With HSE06 with spin–orbit coupling, we obtain for Bi3AsTe3 in P2_1/m, #11 an intrinsic thermopower along the third most conductive direction at 300 K of -137 μV K⁻¹, an intrinsic thermopower along the third most conductive direction at 600 K of -114 μV K⁻¹ and an intrinsic thermopower along the third most conductive direction at 900 K of -109 μV K⁻¹. Calculations on β-Sr2GeN2 with r²SCAN with spin–orbit coupling (remark: The undoped crystal's own electrons and holes change the coefficient by 10 μV/K or more up to 10²⁰ per cm³ at 300 K, up to 10²⁰ at 600 K and up to 10²⁰ at 900 K, and the second set's often at heavier doping and lower temperature too. Those values, of which some even have their sign reversed, hang on the overlap, and on giving electrons and holes the same relaxation time. r2SCAN can close a real gap. HSE06 gives these bands a gap of 0.01 eV) yield a Seebeck coefficient S_a of the undoped material at 300 K of -18 μV K⁻¹, a Seebeck coefficient S_a of the undoped material at 600 K of -25 μV K⁻¹, a Seebeck coefficient S_a of the undoped material at 900 K of -26 μV K⁻¹, an undoped b-axis Seebeck coefficient at 300 K of 15 μV K⁻¹, an undoped b-axis Seebeck coefficient at 600 K of 44 μV K⁻¹ and an undoped b-axis Seebeck coefficient at 900 K of 52 μV K⁻¹.